tetragonal Rh<sub>3</sub>Cu (P4/mmm) was studied in DFT (r2SCAN), where its volume equals 13.2 Å³/atom.
tetragonal CuPd<sub>2</sub>Fe (P4/mmm) (under uniaxial strain of +0.75% in the [001] direction) was studied in HISS (remark: doubtful: it relaxed to a cell whose proportions differ from the given one's by over 8%), where its density of states within about 0.2 eV of the Fermi level equals 0.201 states/eV per atom, its spin polarisation near the Fermi level equals -10.36 %, its largest spin moment on one atom equals 3.638 μB and its uniaxial stress, positive in tension equals 3.498 GPa.
trigonal HfZnN<sub>2</sub> (P3m1) (under an applied pressure of 20 GPa) was studied in QSGW, where its calculated band gap equals 3.73 eV.
hexagonal HgSrSi (P6<sub>3</sub>/mmc) (+2.4% [0001] uniaxial strain, lateral dimensions fixed) was studied in DFT-LDA (remark: without LO-TO splitting), where its top optical phonon equals 296 cm-1.
orthorhombic TaGa<sub>2</sub>AsO<sub>8</sub> (Cmmm) was studied in DFT (PBEsol) (remark: doubtful), where its mean electronic relative permittivity equals 5.124 and its long-wavelength refractive index (mean over directions) equals 2.264.
Within DFT (PBEsol), rhombohedral WSiC<sub>2</sub> (R3m) (remark: without LO-TO splitting) is found to have a top optical phonon of 781 cm-1.
Within DFT (r2SCAN), trigonal GaIn<sub>2</sub>Na<sub>3</sub>O<sub>6</sub> (P-31m) (under uniaxial strain of +2% in the [0001] direction) is found to have a mean transverse strain of -0.092 %.
tetragonal CoMnLaP<sub>2</sub> (I-4m2) was studied in DFT (PBEsol), where its lowest optical phonon at the zone centre (negative if imaginary) equals 129.7 cm⁻¹.
Ga3BNAs3 (Pmm2) was studied in PET-OMat-S (machine-learned potential), where its shear modulus (Hill average) equals 53.84 GPa, its Young's modulus (Hill average) equals 134.5 GPa, its Poisson's ratio (Hill average) equals 0.249, its Vickers hardness (empirical estimate) equals 8.130 GPa, its longitudinal speed of sound in a polycrystal equals 5.489 km/s and its transverse speed of sound in a polycrystal equals 3.172 km/s.
Within DFT (r2SCAN), rock-salt lead monoselenide (-1.2% equibiaxial strain in (110)) (remark: without LO-TO splitting) is found to have a top optical phonon of 50 cm-1. Measurements on unstrained PbSe (Fm-3m) find a zone-centre TO phonon of 44 cm⁻¹ (300 K).
Within PET-OMAD-S+D3(BJ) (machine-learned potential), rhombohedral LaCl<sub>2</sub>I (R-3m) is found to have a lowest optical phonon at the zone centre (negative if imaginary) of 55.35 cm⁻¹.
monoclinic Ba<sub>2</sub>SiGeO<sub>6</sub> (P2<sub>1</sub>) was studied in DFT (PBEsol), where its volume equals 16.3 Å³/atom.
trigonal Al<sub>3</sub>Ga<sub>3</sub>N<sub>2</sub>As<sub>4</sub> (P3m1) was studied in hybrid DFT (HSE06), where its calculated band gap equals 0.00 eV.
monoclinic CdZn<sub>3</sub>Pb<sub>2</sub>O<sub>6</sub> (C2) was studied in DFT (r2SCAN), where its lowest optical phonon at the zone centre (negative if imaginary) equals -175.2 cm⁻¹.
orthorhombic NiTa<sub>2</sub> (Fmmm) was studied in DFT-LDA, where its density of states within about 0.2 eV of the Fermi level equals 0.786 states/eV per atom and its mean Fermi velocity equals 4.414 10⁵ m/s.
tetragonal Zn<sub>2</sub>AuZr<sub>3</sub> (P4mm) was studied in DFT (r2SCAN), where its energy of formation equals -0.32 eV/atom.
Al3NP2 (P3m1) was studied in optB88-vdW, where its lowest optical phonon at the zone centre (negative if imaginary) equals 92.91 cm⁻¹.
triclinic Ra<sub>2</sub>Ba<sub>4</sub>As<sub>3</sub>I<sub>3</sub> (P-1) was studied in SOGGA (remark: doubtful), where its hole mass (harmonic mean over directions) equals 1.207 m_e.
rhombohedral SnPb<sub>4</sub>Se<sub>3</sub>Te<sub>2</sub> (R3m) was studied in GFN1-xTB (tight binding) (remark: without LO-TO splitting), where its top optical phonon equals 194 cm-1.
Within PET-OMAD-S (machine-learned potential), trigonal CdNa<sub>2</sub>Se<sub>2</sub> (P3m1) is found to have an elastic constant C44 of 14.58 GPa, a Poisson's ratio (Hill average) of 0.287, a longitudinal speed of sound in a polycrystal of 3.325 km/s, a transverse speed of sound in a polycrystal of 1.817 km/s and an elastic Debye temperature of 207.2 K.
Within HSE12, tetragonal PtMgSrGe<sub>2</sub> (I-4m2) (+0.75% equibiaxial strain in (001)) is found to have a calculated band gap of 0.00 eV.
Ca2MgPd2 (Immm) (+2.4% biaxial strain in the (001) plane) was studied in r²SCAN+D3(BJ)-ATM, where its volume equals 22.9 Å³/atom.
Sr4SnTe5 (I4/mmm) (+1.5% uniaxial strain along [001]) was studied in DFT (r2SCAN) (remark: doubtful), where its mean electronic relative permittivity equals 9.054 and its long-wavelength refractive index (mean over directions) equals 3.009.
L21 InPd<sub>2</sub>Mn (-1.5% equibiaxial strain in (001)) was studied in LAK, where its calculated band gap equals 0.00 eV.